Computed values

La<sub>6</sub>Bi<sub>2</sub>AsTe<sub>3</sub> (space group P-1), Pb<sub>Bi</sub>, on 1 of 6 sublattice sites by r²SCAN -> substitution energy E<sub>sub</sub> 0.76 eV